Simulation summary

crystal & symmetry & system & functional & remark & result \\
\hline
Ba3Cu2Fe2O5Se2 & I4/mmm & - & r2SCAN meta-GGA & not the ground state & density of states within about 0.4 eV of the Fermi level 0.286 states/eV per atom; spin polarisation near the Fermi level -47.59 %; largest spin moment on one atom 3.845 μB \\
SrSnS2 & Pmn21 & - & GGA-PBEsol & - & lattice constant a 4.142 Å; lattice constant b 11.78 Å; lattice constant c 4.173 Å; density 4.411 g/cm³; mean distance to the nearest neighbour 2.858 Å; shortest distance between two atoms 2.782 Å \\
orthorhombic Ta$_2$Ru$_5$As(100) & No. 55 & 8.1 Å thick film & HSE06 hybrid DFT & doubtful: it includes the strain energy of another functional's geometry & surface energy 2.88 J/m² \\
tetragonal ScNb$_2$Si$_2$ & No. 127 & neutral Nb$_{\mathrm{Sc}}$ center, 30 atoms/cell & HSE06 hybrid DFT & doubtful & density of states within about 0.4 eV of the Fermi level 0.294 states/eV per atom \\
triclinic Zr$_3$Pd$_4$Sb$_4$ & No. 1 & neutral V$_{\mathrm{Sb}}$ center (site 3 of 4), 33 atoms/cell & GGA-PBEsol & - & density of states within about 0.4 eV of the Fermi level 0.442 states/eV per atom \\
triclinic SiO$_2$ & No. 1 & neutral Fe$_{\mathrm{i}}$ center, 48 atoms/cell & BEEF-vdW & - & net spin moment of the cell 4 μB; largest spin moment on one atom 3.406 μB \\
trigonal Fe$_7$GaAl$_4$(10$\bar{1}$0) & No. 164 & 10.5 Å thick film & mBEEF & - & work function 4.45 eV \\
hexagonal HfZrCGe & No. 187 & neutral V$_{\mathrm{Hf}}$ center, 32-atom cell, chemical potentials of the pure elements & r2SCAN meta-GGA & doubtful & formation energy 4.63 eV \\
MgAs2 & Pna21 & - & GGA-PBEsol & - & volume 26.8 Å³ per atom \\
tetragonal LaYBi & No. 139 & - & GGA-PBEsol & - & density of states within about 0.2 eV of the Fermi level 1.040 states/eV per atom; shear modulus (Hill average) 35.87 GPa; Young's modulus (Hill average) 88.90 GPa; elastic constant C11 91.38 GPa; elastic constant C12 30.79 GPa; elastic constant C13 36.90 GPa \\
rhombohedral Rb$_3$KZnP$_2$ & No. 160 & - & PET-MAD-S 1.6 (machine-learned potential) & - & transverse speed of sound in a polycrystal 1.591 km/s; elastic Debye temperature 158.9 K \\
InI$_2$ & - & thin film exposing the (001) face, ≈11 Å thick, I → Cl substitution at the outermost I sites & r2SCAN meta-GGA & - & computed band gap 2.49 eV \\
hexagonal Mg$_6$AuBi$_2$ & No. 189 & - & r2SCAN meta-GGA & - & formation energy -0.36 eV per atom \\
β-Al$_2$TiO$_5$ & No. 63 & Ni$_{\mathrm{Al}}$ center, doped with 25% nickel & r²SCAN+rVV10 & - & computed widest gap near the Fermi level 0.303 eV; computed gap between filled and empty levels 0.303 eV \\
tetragonal YScAs(101) & No. 129 & 14.4 Å thick film & r²SCAN+SOC & doubtful: it includes the strain energy of another functional's geometry & surface energy 1.64 J/m² \\
rhombohedral BaIrGa$_2$ & No. 166 & - & PET-OMat-S (machine-learned potential) & - & formation energy -0.48 eV per atom \\
tetragonal Ba$_4$SnS$_5$ & No. 87 & - & HSE06 hybrid DFT & - & onset of strong absorption (10 per μm) 2.252 eV; refractive index at 589 nm 2.946; refractive index at 193 nm 2.047; extinction coefficient at 193 nm 1.011 \\
orthorhombic InGa$_2$N$_3$ & No. 31 & Cd$_{\mathrm{In}}$ center, 1-in-4 replacement & RS-DDH & - & computed gap between filled and empty levels 0.000 eV \\
Fe$_2$Co$_2$Ge & - & thin film exposing the (0001) face, about 12 Å thick, orientation given in the ordered crystal's axes, with nickel in place of the outermost iron & GGA-PBEsol & - & net magnetic moment 1.17 μB per atom \\
orthorhombic Fe$_2$Pt$_3$Al(010) & No. 65 & 17.5 Å thick film & HSE06 hybrid DFT & - & computed band gap 0.00 eV \\
rhombohedral CrAlF$_6$ & No. 148 & - & r2SCAN meta-GGA & - & computed widest gap near the Fermi level 3.376 eV; computed gap between filled and empty levels 3.376 eV \\
orthorhombic Mg$_2$PbSnSe$_4$ & No. 25 & neutral Pb$_{\mathrm{Sn}}$ center, 32-atom cell, chemical potentials of the pure elements & rVV10 & doubtful: it includes the strain energy of another functional's geometry & formation energy -0.18 eV \\
Pd5Ge & C2/m & Ag substituting for Pd (next to 2 Ge and 9 Pd), 1 in 30 & HSE06 hybrid DFT & - & substitution energy 0.55 eV \\
orthorhombic Ni$_5$As$_2$(010) & No. 72 & 11.2 Å thick film & GGA-PBEsol & - & computed band gap 0.00 eV \\
orthorhombic Cu$_2$NiO$_3$ & No. 59 & - & GGA-PBEsol & not the ground state & net magnetic moment 0.29 μB per atom \\
tetragonal Ba$_2$Au$_5$As$_3$ & No. 115 & - & GGA-PBEsol & - & computed band gap 0.00 eV \\
hexagonal Ti$_4$SnSiN$_2$ & No. 187 & B$_{\mathrm{N}}$ center, 1-in-8 replacement & HSE06 hybrid DFT & - & substitution energy 1.75 eV \\
orthorhombic ZrPdSi & No. 62 & Sc$_{\mathrm{Zr}}$ center, 1-in-8 replacement & TPSS & - & computed gap between filled and empty levels 0.000 eV \\
rhombohedral Sn$_3$S$_4$Se$_2$ & No. 146 & - & rVV10 & - & lowest optical phonon at the zone centre (negative if imaginary) 61.84 cm⁻¹ \\
CaBi$_2$F$_8$ & - & thin film exposing the (100) face, roughly 8 angstroms thick, using the ordered phase's crystallographic axes & r2SCAN meta-GGA & - & ionization potential 8.59 eV \\
cubic Ti$_3$TaN & No. 221 & neutral V$_{\mathrm{N}}$ center, 40-atom cell, chemical potentials of the pure elements & r²SCAN+D3(BJ) & - & formation energy 4.64 eV \\
Ag7Sn & Fm-3m & neutral Ag interstitial, 32-atom cell, Sn-rich & BEEF-vdW & doubtful: it includes the strain energy of another functional's geometry & formation energy 4.03 eV \\